| compound | symmetry | system | theory | remark | result |
|---|---|---|---|---|---|
| InGaZnO4 (amorphous, low density, 4.75 g/cm³) | - | O atom (bonded to 1 In and 2 Ga; 3.30 Å from the defect) at interstitial H (charge -1; as a hydroxyl; nearest metals Ga at 2.5 Å, Zn at 2.5 Å, Ga at 2.9 Å, Zn at 2.9 Å and Zn at 3.2 Å) | r2SCAN | such values missed their lab check; a learned potential made the glass; metals trap two of the electrons, and in HSE06 such forms are almost never as stable as charge +1; includes a lasting rearrangement of the glass | nuclear quadrupole coupling constant C_Q of ¹⁷O 6.23 MHz; η (EFG) 0.05 |
| SiH2 on am-SiO2 with a surface OH concentration of 4.1×10¹⁴ cm⁻² | - | coverage 0.69 per nm², reacted: its Si on 1 O and 1 Si, inserted into a surface bond, and in the surface 1 Si-O bond opened | rev-vdW-DF2//r²SCAN+rVV10 | the same calculation in r2SCAN+rVV10 missed its lab check; one small patch, and a learned potential made the glass; the surface is metastable, as it has a lower form; other products may be lower | E_ads for reactive adsorption from the gas phase (negative if exothermic) -2.93 eV |
| (2×2)-O_hcp/Ru(0001) at θ_O = 0.25 | - | surface Ru atom (bonded to 9 Ru, and to O and C of the adsorbate; 1.2 Å below the adsorbate-free surface's top heavy atom; one of 2 alike) beside intact adsorbed CoCp(CO)2, surface coverage 0.99 nm⁻² | RPBE ΔSCF on r²SCAN+rVV10 geometries | its lab check passed, but had no case like this | Ru 3d5/2 XPS peak position on a Fermi-referenced binding-energy scale calibrated with one measured line 279.81 eV; ΔEB(Ru 3d5/2) relative to the substrate line -0.19 eV |
| W | #229 | one chlorine atom captured by a single vacancy, vacancies in thermal equilibrium, HCl and H2 partial pressures of 1 bar each, neglecting compound formation | PBEsol on rescaled r²SCAN geometries | not checked against measurements | log10 of the chlorine solubility (atoms per host atom) at 100 °C -68.3; log10 of the chlorine solubility (atoms per host atom) at 400 °C -39.6; log10 of the chlorine solubility (atoms per host atom) at 800 °C -26.2 |
| a free-standing (110) film of 5 cation layers cut from monoclinic (P21/c) HfO2 | - | bare | r²SCAN on r²SCAN+rVV10 geometries | not checked against measurements | E_surf (mean of both faces) 1.87 J/m2; energy difference E − Em (m: bulk monoclinic P21/c phase) 885.9 meV per cation; magnitude of the vacuum-level step across the film 0.04 eV |
| bare anatase-phase TiO2 (101) substrate | - | surface Ti atom (bonded to 5 O, and to O of the adsorbate; 0.7 Å below the adsorbate-free surface's top heavy atom; one of 2 alike) beside reacted hexafluoroacetylacetone (enol) (split into C5HF6O2 (on Ti) and H (on O)), surface coverage 0.86 nm⁻² | PBEsol ΔSCF on r²SCAN+rVV10 geometries | its lab check passed, but had no case like this; its calibration, in a metal, may not carry over; other products may be lower; less sure, as electrons probably drifted into a level that the hole pulls down; less sure for a transition metal in a compound | Ti 2p3/2 binding energy (referenced to the vacuum level of the adsorbate-free surface, calibrated to one measured line) 462.94 eV |
| Si | - | substitutional Fe dopant (FeSi), charge +1, spin 3/2, about Cs symmetry, nucleus: Si with 3 Si at 2.32 to 2.37 Å and 1 Fe at 2.39 Å, 2.39 Å from the atom with the most spin, mean of 2 alike | r²SCAN on HSE06 geometries | not fully relaxed; another electronic state than HSE06's; may be spin-contaminated; sensitive to the k-mesh | N↑ − N↓ in the atom's Voronoi cell -0.006 electrons |
| the reaction SiH4* → SiH3* + H* on Mo(110) precovered with 10.7 O per nm² | - | 1.12 nm² cell | r²SCAN+rVV10//rev-vdW-DF2 | the same calculation in rev-vdW-DF2 missed its lab check on clean surfaces' barriers; the layer rearranges into a lower form than its reference; the layer rearranges into a higher form than its reference, and a lower one may exist; an adsorbed state may be short-lived; the layer has a lower arrangement that the search missed | reverse Ea relative to isolated adsorbed products 1.72 eV |
| dissociation of adsorbed Cu(C2H5) into adsorbed Cu(C2H4) and H on Cu(111) | - | - | rev-vdW-DF2 | this method missed its lab check; the barrier may be too low, as DFT didn't follow the whole path | intrinsic activation energy of the surface step, from the adsorbed reactant 0.82 eV |
| entrance complex for the Ga(CH2)(CH3)2 + H2 abstraction channel of the gas-phase H + Ga(CH3)3 reaction | - | multiplicity = 2 | r²SCAN-D4//ωB97X-D3(BJ) | not checked against measurements | ΔH(298 K) relative to separated reactants -56.3 kJ/mol |